Simulation summary

the reaction IrO(EtCp)* → IrO* + (EtCp)* on Ir(100) was studied in rev-vdW-DF2, where its iridium-carbon distance in the activated complex (bond being broken) equals 2.75 Å, its modulus of the imaginary harmonic frequency of the transition structure on a rigid slab equals 68 1/cm, its net atomic Bader charges summed over the adsorbate in the transition state equals -0.10 e and its ZPE(TS) − ZPE(reactant state) equals -0.01 eV.